{"compound": "Pd7Bi2Te2", "space_group": "C2/m, monoclinic", "method": "r²SCAN", "closest Pd–Te contact distance [Å]": 2.60, "closest Pd–Bi contact distance [Å]": 2.71}
{"compound": "Ag7Te2S2", "space_group": "C2/m", "method": "r²SCAN", "closest Ag–S contact distance [Å]": 2.46, "closest Ag–Te contact distance [Å]": 2.91}
{"compound": "Mg6PtGa", "space_group": "I4/mmm, tetragonal", "method": "r²SCAN", "width of the hyperbolic region [eV]": 0.00, "average interband ε₂ between 800 and 2500 nm": 56}
{"compound": "LaMgZn2Si2", "space_group": "P-3m1, trigonal", "method": "r²SCAN", "volume [Å3/atom]": 19}
{"compound": "Y3Mg3IrPt2", "space_group": "P-62m, hexagonal", "method": "r²SCAN", "principal EFG component V_zz at the Y site [×10²¹ V/m²]": 1.51, "EFG asymmetry (Y)": 0.02, "principal EFG component V_zz at the Mg site [×10²¹ V/m²]": 0.81, "EFG asymmetry (Mg)": 0.76, "magnitude of e²qQ/h at the Mg site [MHz]": 3.89, "highest zero-field quadrupole resonance frequency of the Mg nuclei [MHz]": 1.07}
{"compound": "LiBa2UTe5", "space_group": "Cmc21, orthorhombic", "method": "r²SCAN+rVV10 shifted to the HSE06 gap", "long-wavelength refractive index": 3.27, "high-frequency dielectric constant ε_∞": 10.7, "index of refraction n for 589 nm light": 2.70, "long-wavelength Δn": 0.388, "birefringence (λ = 589 nm)": 0.392, "threshold energy for direct absorption of 1 per micrometer [eV]": 0.62}
{"compound": "Ag15InAl4", "space_group": "P4/mmm, tetragonal", "method": "r²SCAN", "plasma frequency ω_p [eV]": 7.77, "root-mean-square Fermi velocity [×10⁵ m/s]": 11.9, "ρ_0λ product [×10⁻¹⁶ Ω m²]": 10.0, "plasma frequency along the direction where it is lowest [eV]": 7.50, "ħω_p (max) [eV]": 7.91, "product of bulk resistivity and mean free path (ρ_0λ) along the optimal axis [×10⁻¹⁶ Ω m²]": 9.68}
{"compound": "KTlGeSe3", "space_group": "C2/m, monoclinic", "method": "r²SCAN with spin–orbit coupling", "r2SCAN band gap with spin-orbit coupling [eV]": 1.45}
{"compound": "Sr5Zn2Al", "space_group": "I4/mcm, tetragonal", "method": "r²SCAN", "relative change in magnetic moment per unit volumetric strain, (dM/M)/(dV/V)": 0.63, "incompressibility K [GPa]": 23.7}
{"compound": "Hf5Ga3S", "space_group": "P63/mcm, hexagonal", "method": "r²SCAN", "real part ε_1 of the complex permittivity for 633 nm light": 3.4, "imaginary part of the dielectric function at 633 nm": 22}
{"compound": "YWN3", "space_group": "Pmc21", "method": "r²SCAN", "E_hull [meV atom⁻¹]": 37, "cohesive energy per atom [eV atom⁻¹]": 6.48, "D_calc [g/cc]": 8.07, "formation energy per atom including spin-orbit coupling [eV atom⁻¹]": -1.174}
{"compound": "Ca2InRhO6", "space_group": "P21/c", "method": "r²SCAN", "splitting between the top valence band and the next same-spin band [eV]": 0.03}